Computed values

Compound	Space group	Theory	Incompressibility [GPa]
KNaGeO3	Pna21	DFT-r2SCAN	50
CrCo2Ni6	Fmmm	DFT-r2SCAN	198